Calculations on a Si interstitial (Siᵢ) in tetragonal perovskite TiPbO₃ with DD-RSH-CAM (remark: a lower state may be missing; this method missed its lab check on levels) yield an emission width at 300 K (hole capture at charge +3) of 0.63 eV.

With HSE06, we obtain for B replacing C (B_C) in 3C-SiC (remark: a lower state may be missing; not checked against measurements) an emission width at 300 K (electron capture at charge 0) of 0.45 eV.

Calculations on Fe on B's site in BN (space group F-43m) with HSE06 (remark: this method missed its lab check on levels) yield an emission width at 300 K (hole capture at charge -1) of 0.56 eV.

Calculations on Cr replacing Al (Cr_Al) in AlSb (space group F-43m, cubic) with HSE06 (remark: this method missed its lab check on levels) yield an emission width at 300 K (electron capture at charge 0) of 0.21 eV.